{"formula": "V2I3Br3", "sg": "Pm", "xc": "r²SCAN+U+rVV10", "magnitude of the V spin magnetic moment with spin-orbit coupling [μB]": 1.85}
{"formula": "NpN2", "sg": "Fm-3m", "xc": "DFT (r2SCAN)", "formation energy per atom [eV atom⁻¹]": -1.15}
{"formula": "Eu6OsO12", "sg": "R-3", "xc": "DFT (r2SCAN)", "magnitude of the Eu spin magnetic moment with spin-orbit coupling [μB]": 5.93, "magnitude of the Os spin magnetic moment with spin-orbit coupling [μB]": 0.87, "total spin moment M_spin with spin–orbit coupling (SOC) [μB per formula unit]": 37.75}
{"formula": "ZnNiP4O12", "sg": "C2/c", "xc": "r²SCAN+U", "net magnetization [μ_B/atom]": 0.00}